DFT results

Task: estimate the DFT-r2SCAN result for YSc3C2Se2 (P3m1).
Answer: average volume of yttrium atoms by Bader partitioning 14.0 Å3, average volume of scandium atoms by Bader partitioning 10.2 Å3, average volume of carbon atoms by Bader partitioning 19.6 Å3 and average volume of selenium atoms by Bader partitioning 27.4 Å3

Q: What does r²SCAN+U+rVV10 give for Br6RbTi2 (C2/m, No. 12)?
A: The average volume of rubidium atoms by Bader partitioning is 28.9 Å3, the average volume of titanium atoms by Bader partitioning is 11.3 Å3 and the average volume of bromine atoms by Bader partitioning is 37.4 Å3.

Q: What does DFT-r2SCAN give for NiPt6Al2 (Fmmm)?
A: The average volume of nickel atoms by Bader partitioning is 10.2 Å3, the average volume of platinum atoms by Bader partitioning is 18.2 Å3 and the average volume of aluminum atoms by Bader partitioning is 4.4 Å3.

Task: estimate the r²SCAN+rVV10 result for F4O2Zn2 (C2/m, No. 12).
Answer: average volume of zinc atoms by Bader partitioning 8.8 Å3, average volume of oxygen atoms by Bader partitioning 15.0 Å3 and average volume of fluorine atoms by Bader partitioning 13.3 Å3

Task: estimate the DFT-r2SCAN result for Ca2Ag4Al5 (Fmmm).
Answer: average volume of calcium atoms by Bader partitioning 14.6 Å3, average volume of silver atoms by Bader partitioning 27.4 Å3 and average volume of aluminum atoms by Bader partitioning 16.8 Å3

Task: estimate the DFT-r2SCAN result for Y2Pd3Ga9 (C2/c).
Answer: average volume of yttrium atoms by Bader partitioning 15.8 Å3, average volume of palladium atoms by Bader partitioning 19.6 Å3 and average volume of gallium atoms by Bader partitioning 16.6 Å3

Q: What does DFT-r2SCAN give for VRhAl5 (P4/mmm)?
A: The average volume of vanadium atoms by Bader partitioning is 13.6 Å3, the average volume of rhodium atoms by Bader partitioning is 34.0 Å3 and the average volume of aluminum atoms by Bader partitioning is 12.4 Å3.

Q: What does DFT-r2SCAN give for Cu4Au4Ga (I4/mmm)?
A: The average volume of copper atoms by Bader partitioning is 11.8 Å3, the average volume of gold atoms by Bader partitioning is 18.5 Å3 and the average volume of gallium atoms by Bader partitioning is 11.6 Å3.